compound & symmetry & case & functional & remark & result \\
\hline
Ba2CoAuN & P4/mmm & at 3 GPa & rev-vdW-DF2 & - & average DOS within approximately ±0.2 eV of the Fermi level 0.457 states/eV per atom \\
AgCu3LuMg & R3m & in the unit cell of MgScCu3Ag & PET-OMAD-S (machine-learned potential) & without LO-TO splitting & top zone-centre optical mode 297 cm-1 \\
Al3InAsBi3 & Pmm2 & - & N12 & - & mixing energy relative to Al4AsBi3 and In4AsBi3 in the Pmm2 structure 6.182 meV/atom \\
NbZnF6 & P312 & - & r²SCAN & - & lowest q = 0 optical phonon frequency ν_opt (minus sign if imaginary) 95.44 cm-1 \\
Y2S3 & P-3m1 & - & r2SCAN+D3(BJ) & - & Γ-point frequency of the computational cell's topmost phonon branch 313.1 cm-1 \\
Al3NP2 & Imm2 & - & GGA-PBEsol & - & lowest q = 0 optical phonon frequency ν_opt (minus sign if imaginary) 137.2 cm-1 \\
ZnAlBTe4 & I-4 & - & DFT-LDA & - & average volume per atom 27.0 Å3/atom \\
Ba4MgS5 & R-3m & - & mBEEF & - & me* 0.52 m0 \\
GaLiSeS & I212121 & ε_biax = +1.5% in the (001) plane & HSEsol & without LO-TO splitting & top zone-centre optical mode 358 cm-1 \\
TaMoRh6 & P-6m2 & - & SevenNet-0 (machine-learned potential) & - & formation enthalpy -0.45 eV atom⁻¹ \\
Al5Ir4Rh & P4/mmm & - & LAK & - & average DOS within approximately ±0.2 eV of the Fermi level 0.203 states/eV per atom \\
SnHf2S2Se4 & P3m1 & ε_biax = +3% in the (0001) plane & rVV10 & - & calculated band gap Eg 0.39 eV \\
B4PAsSb2 & R3m & -0.5% uniaxial strain along [11-20] & PET-OMAD-S+D3(BJ) (machine-learned potential) & - & lowest q = 0 optical phonon frequency ν_opt (minus sign if imaginary) 74.38 cm-1 \\
B4Se4ClF3 & Amm2 & - & r2SCAN+D3(BJ) & - & average volume per atom 21.9 Å3/atom \\
MoNbW8 & P-1 & (001) plane strained biaxially by -4.5%, remaining dimensions unchanged & AM05 & doubtful & average DOS within approximately ±0.2 eV of the Fermi level 0.443 states/eV per atom \\
K3ClBr2 & P-3m1 & under 2 GPa pressure & HSE & - & calculated smallest direct gap 6.018 eV \\